First-principles data

(110) monoclinic WAlO$_{4}$ surface [C2/m], film 14.5 angstroms in thickness | HSE06 | mean distance to the nearest neighbour 1.867 Å | distance between the film's outermost nuclei 13.43 Å | shortest distance between two atoms 1.811 Å
(010) orthorhombic CrFe$_{2}$Rh$_{3}$ surface [Cmmm], film 11.2 angstroms in thickness | PBEsol (remark: doubtful) | mean distance to the nearest neighbour 2.523 Å | distance between the film's outermost nuclei 9.441 Å | shortest distance between two atoms 2.506 Å
(11$\bar{2}$0) trigonal Hf$_{6}$CN$_{2}$ surface [P$\bar{3}$1m], film 5.6 angstroms in thickness | r²SCAN | mean distance to the nearest neighbour 2.167 Å | distance between the film's outermost nuclei 4.252 Å | shortest distance between two atoms 2.088 Å
(110) orthorhombic ordered GaAs$_{0.5}$Sb$_{0.5}$ surface [Pmn2$_{1}$], film 8.1 angstroms in thickness | HSE06 | mean distance to the nearest neighbour 2.541 Å | distance between the film's outermost nuclei 7.372 Å | shortest distance between two atoms 2.443 Å
Mo2CrRuN4 [P-3m1], (10-10) surface, 12.2 Å film | PBEsol (remark: doubtful) | mean distance to the nearest neighbour 2.038 Å | distance between the film's outermost nuclei 10.86 Å | shortest distance between two atoms 1.942 Å
(010) orthorhombic Sc$_{3}$As$_{2}$Se surface [Immm], film 10.8 angstroms in thickness | r²SCAN | mean distance to the nearest neighbour 2.664 Å | distance between the film's outermost nuclei 8.488 Å | shortest distance between two atoms 2.597 Å
Sc2TeSe [P-6m2], (11-20) surface, 9.7 Å film | r²SCAN | mean distance to the nearest neighbour 2.735 Å | distance between the film's outermost nuclei 8.519 Å | shortest distance between two atoms 2.632 Å
(101) tetragonal Mg$_{4}$YPt$_{5}$ surface [P4/mmm], film 9.8 angstroms in thickness | r²SCAN | mean distance to the nearest neighbour 2.670 Å | distance between the film's outermost nuclei 8.775 Å | shortest distance between two atoms 2.564 Å
(100) orthorhombic ordered Ta$_{0.75}$Nb$_{0.25}$N surface [Imm2], film 5.9 angstroms in thickness | PBEsol | mean distance to the nearest neighbour 2.100 Å | distance between the film's outermost nuclei 4.222 Å | shortest distance between two atoms 2.037 Å
(11$\bar{2}$0) hexagonal Zr$_{4}$AlC$_{2}$Sb surface [P$\bar{6}$m2], film 5.0 angstroms in thickness | r²SCAN | mean distance to the nearest neighbour 2.350 Å | distance between the film's outermost nuclei 4.172 Å | shortest distance between two atoms 2.152 Å
(11$\bar{2}$0) hexagonal MoRuGe surface [P$\bar{6}$m2], film 6.3 angstroms in thickness | r²SCAN | mean distance to the nearest neighbour 2.525 Å | distance between the film's outermost nuclei 4.823 Å | shortest distance between two atoms 2.395 Å
(100) tetragonal Ag$_{2}$HgSiSe$_{4}$ surface [I$\bar{4}$2m], film 11.7 angstroms in thickness | HSE06 | mean distance to the nearest neighbour 2.387 Å | distance between the film's outermost nuclei 12.02 Å | shortest distance between two atoms 2.219 Å